DFT results

Formula, Space group, System, Functional, Remark, Result
Heusler MnNi2Si, -, -, optB86b-vdW, -, calculated band gap Eg 0.0 eV
Cd3CoMn8O16, No. 21, -, PBE+U, -, magnetization M 0.1 Bohr magnetons per atom
Cd4SSe2Te, No. 25, uniaxial strain ε = +1% along [010], HSE06 hybrid DFT, -, calculated minimum direct energy gap 1.150 eV
magnesium titanium trioxide, No. 12, under biaxial strain of +1% in the (001) plane, rSCAN, -, hole effective mass (harmonic mean over directions) 2.462 m0
Hf2SSe3, C2, -, MACE-MPA-0 (machine-learned potential), -, VRH shear modulus G 8.03 GPa; VRH-averaged elastic modulus E 19.10 GPa; ν_VRH 0.190; longitudinal wave speed cL in a polycrystal 2.004 km s⁻¹; transverse wave speed cT in a polycrystalline solid 1.240 km s⁻¹; Debye temperature from elastic wave velocities 126.7 K
TaNbFe4Ga2, No. 166, -, MACE-MPA-0 (machine-learned potential), without LO-TO splitting, highest-frequency Γ mode without LO–TO splitting 249 cm-1
PbZnS2, No. 160, -, rev-vdW-DF2, -, crystal density 5.325 g/cc; average nearest-neighbour interatomic distance 2.471 angstrom; a-axis length 3.922 angstrom; lattice constant c 23.65 angstrom; mean Zn-site bond distance (CN = 4) 2.376 angstrom
Sn2HfZrO6, R3m, at 6 GPa, HSE06@PBE, -, calculated band gap Eg 3.6 eV